DFT results

According to DFT-HSE06, orthorhombic Tl2Au2Se3S (space group Amm2, orthorhombic) (-1.2% uniaxial strain along [010]) has an elastic strain energy of 0.331 meV per atom and a σ (uniaxial, tension positive) of -0.317 GPa. At the DFT-r2SCAN level, trigonal TiTa2Mo6 (space group P-31m, trigonal) shows a DOS within ~0.2 eV of E_F of 0.637 states/eV per atom. According to Hartree-Fock, Hg2Zn3Se4Te (space group R3m) (+1% biaxial strain in the (0001) plane) has a volume of 29 A^3/atom. According to DFT-PBEsol, tetragonal LiCd2InS4 (space group I-42m, tetragonal) has a calculated minimum direct energy gap of 1.628 eV. At the WC level, α-germanium telluride (-1% uniaxial strain along [1-100]) shows an elastic strain energy of 0.647 meV per atom and a σ (uniaxial, tension positive) of -0.785 GPa. At the DFT-PBEsol level, Rb2SeBr4 (space group I4/mmm) (-1% biaxial strain in the (110) plane) shows an elastic strain energy of 0.456 meV per atom and a mean in-plane stress σ_∥ (positive = tensile) of -0.201 GPa. At the r2SCAN+D3(BJ) level, orthorhombic In2SMoO8 (space group Cmmm, orthorhombic) shows a volume of 11 A^3/atom. At the PET-MAD-S 1.6+D3(BJ) (machine-learned potential) level, alpha-aluminum fluoride (space group R-3c, rhombohedral) shows a heat of formation of -3.9 eV/atom. In experiments on it, the formation enthalpy is -1510.4 kJ/mol (hexagonal, 298 K). According to optB88-vdW, orthorhombic CsSc2F7 (space group Cmmm, orthorhombic) has a volume of 15 A^3/atom. At the DFT (LDA) level, orthorhombic SrPbAs (space group Cmcm, orthorhombic) shows a DOS within ~0.2 eV of E_F of 0.387 states/eV per atom. According to DFT (LDA), Ga2Al2P3Sb (space group Cmm2) has a K_0 of 78 GPa. At the PET-OMat-S+D3(BJ) (machine-learned potential) level, rhombohedral B2PSb (space group R3m, rhombohedral) (+0.5% uniaxial strain along [0001]) shows a volume of 15 A^3/atom. At the DFT-r2SCAN level, cubic NaCdP (space group F-43m, cubic) shows a heat of formation of -0.4 eV/atom. According to DFT-HSE06, tetragonal Sr2Ca2Bi2S (space group I4/mmm, tetragonal) has a lattice parameter a of 5.229 Å, a unit-cell parameter c of 17.42 Å, a density of 4.920 g/cm³, a mean distance to the closest neighbouring atom of 2.953 Å, a shortest bond length from Bi to its first coordination sphere of 3.388 Å and a first-shell Bi bond distance (max.) of 3.769 Å. At the DFT-r2SCAN level, monoclinic Cu3ScAl2O6 (space group C2/m, monoclinic) shows a density of 4.931 g/cm³, a mean distance to the closest neighbouring atom of 1.884 Å, a lattice parameter a of 5.143 Å, a unit cell dimension b of 8.911 Å, a unit-cell parameter c of 5.921 Å and a β angle of the conventional unit cell of 106.9 deg. At the rVV10 level, Au2WS4 (space group I-42m) shows a c13 of 16.37 GPa, a c33 of 29.06 GPa, a c44 of 13.07 GPa and a Poisson's ratio (Hill) of 0.261.